Calculated properties

[RPBE//rev-vdW-DF2] dissociation step *CHC(O)O → *CO2 + *CH on the (10-11) facet of Ru: E_a from the adsorbed reactant = 0.80 eV
[rev-vdW-DF2] elementary step CH3CH2CH2* + * → CH3CH2CH* + H* on Mo(110) (remark: this method missed its lab check): E_a from the adsorbed reactant = 0.58 eV